Computed values

- gas-phase ion-pair formation e⁻ + GeMeI2 → GeMeI⁺ + I⁻ + e⁻: CCSD(T)//ωB97X-D3(BJ) (remark: not checked against measurements) Eth (thermochemical, 0 K) 6.93 eV
- pristine W(110), reaction [C3H7O]* + Hf(NMe2)4 → NMe2* + [C3H7O]Hf(NMe2)3 (Hf(NMe2)4 = tetrakis(dimethylamido)hafnium) at a full inhibitor layer of isopropanol (bound by iPrOH → C3H7O* + ½ H2; 4.0 per nm²), 1.48 nm² periodic slab, gas held at 10 Pa: transition-state theory on rev-vdW-DF2//r2SCAN+rVV10 (remark: not checked against measurements; a structure isn't fully relaxed; from a constrained structure, not a true saddle; includes a rearrangement of the surface; the top may be a constrained point on the way into the layer; with estimated vibrations) log10 of the forward rate constant from the adsorbed state (s⁻¹) at 250 °C -14.1
- the reaction Al(CH3O)I* → Al(CH3O)* + I* on Al-terminated Al3Ta(110): harmonic transition-state theory on r2SCAN+rVV10//rev-vdW-DF2 (remark: the same calculation in rev-vdW-DF2 missed its lab check on barriers; the surface itself rearranges) log10 of the forward rate coefficient in s⁻¹ at 200 °C 1.5, log10 of the forward rate coefficient in s⁻¹ at 300 °C 3.4, log10 of the forward rate coefficient in s⁻¹ at 400 °C 4.7
- Ir(111), with a quarter layer of O in fcc hollows (2×2), etch step *Ir + *OH + HBr(g) → *Ir-Br + H2O(g) (HBr turning OH into H2O; once the site has reacted with 1 HBr), 1.02 nm² supercell: rev-vdW-DF2//r2SCAN+rVV10 (remark: not checked against measurements; no saddle was found; the barrier from the intact adsorbed state is unknown; the reference surface relaxed to a lower form) highest overall barrier between any state and a later state, with the desorption step counted 0.51 eV